{"formula": "Ti2HfCN2", "sg": "P-3m1", "case": "P substituting for N (site 3 of 3), 1 in 16", "xc": "r²SCAN", "energy of substitution [eV]": 4.26}
{"formula": "Hf10In3Sb3", "sg": "P-62m, no. 189", "case": "gallium substituting for indium, 1 in 6", "xc": "r²SCAN+SOC", "remark": "doubtful: it includes the strain energy of another functional's geometry", "energy of substitution [eV]": -0.81}
{"formula": "In2SiO5", "sg": "P-1, no. 2", "case": "lead substituting for indium (site 4 of 4), 1 in 8", "xc": "r²SCAN+rVV10", "energy of substitution [eV]": 2.95}
{"formula": "Sr2Zn4Ga3Ge", "sg": "C222, no. 21", "case": "aluminum substituting for gallium (4-fold site), 1 in 9", "xc": "BEEF-vdW", "remark": "doubtful: it includes the strain energy of another functional's geometry", "energy of substitution [eV]": 0.19}
{"formula": "Hf5TaC4N2", "sg": "P-3m1", "case": "Zr substituting for Hf (site 3 of 3), 1 in 15", "xc": "r²SCAN+D3(BJ)-ATM", "energy of substitution [eV]": 0.03}
{"formula": "BaScB2O6", "sg": "R-3, no. 148", "case": "carbon substituting for boron, 1 in 8", "xc": "PET-MAD-S 1.6 (machine-learned potential)", "energy of substitution [eV]": 0.36}
{"formula": "ZrS3", "sg": "P21/m", "case": "Zn substituting for S (site 2 of 3), 1 in 36", "xc": "LDA", "remark": "doubtful: it includes the strain energy of another functional's geometry", "energy of substitution [eV]": 0.34}
{"formula": "SnSi10C", "sg": "Pm, no. 6", "case": "aluminum substituting for silicon (site 10 of 10), 1 in 40", "xc": "GAM", "remark": "doubtful: it includes the strain energy of another functional's geometry", "energy of substitution [eV]": 1.95}
{"formula": "MgFeBi2O6", "sg": "R3, no. 146", "case": "lithium substituting for magnesium, 1 in 4", "xc": "r²SCAN+rVV10", "remark": "doubtful: it includes the strain energy of another functional's geometry", "energy of substitution [eV]": 2.17}
{"formula": "TiPd2", "sg": "I4/mmm", "case": "In substituting for Ti, 1 in 9", "xc": "MS-PBEl", "remark": "doubtful: it includes the strain energy of another functional's geometry", "energy of substitution [eV]": 0.77}
{"formula": "TiTa3Co7Cu", "sg": "P3m1, no. 156", "case": "iridium substituting for cobalt (next to 6 Co), 1 in 21", "xc": "PET-OMat-S (machine-learned potential)", "energy of substitution [eV]": -0.50}
{"formula": "Pb4SnSe2Te3", "sg": "C2/m, no. 12", "case": "iodine substituting for tellurium (site 2 of 2), 1 in 9", "xc": "PBEsol", "energy of substitution [eV]": -0.15}